Ag₈CuIn₅ (space group #156) was studied in DFT-r2SCAN, where its enthalpy of formation equals 0.1 eV/atom.

Within DFT-r2SCAN, La4Zn4SiGe3 (space group Imm2) is found to have an enthalpy of formation of -0.8 eV/atom.

Within DFT (LDA), zinc orthosilicate-V (space group #74) (remark: doubtful: it includes the strain energy of another functional's geometry) is found to have an enthalpy of formation of -2.2 eV/atom. In experiments on Zn2SiO4 (willemite, R-3), the formation enthalpy is -379.8 kcal/mol (298 K).

LuScMn₃FeC₄ (space group #5) was studied in DFT-HSE06, where its enthalpy of formation equals 0.3 eV/atom.

Within DFT-HSE06, TiNb₅Mo₄Co₂ (space group #107) is found to have an enthalpy of formation of 0.0 eV/atom.

Within DFT-PBEsol, Li5Y3 (space group Amm2) is found to have an enthalpy of formation of 0.2 eV/atom.

Within DFT-r2SCAN, HfAuIn (space group #63) is found to have an enthalpy of formation of -0.4 eV/atom.

Within DFT-r2SCAN, Hf₂NbAl (space group #63) is found to have an enthalpy of formation of -0.2 eV/atom.